Computed values

[PBEsol on HSE06 geometries] Si-I, nearest-neighbor H_i–Vac_Si pair, charge -1, spin 1, about C3v symmetry, nucleus: Si with 4 Si at 2.36 to 2.37 Å, 2.37 Å from the atom with the most spin, mean of 6 alike (remark: the ground state is unsure; the isotropic part lacks core polarization): Si-29 contact hyperfine constant = -8.46 MHz, anisotropic HF interaction constant b for ²⁹Si (defined by A∥ = a + 2b) = -2.21 MHz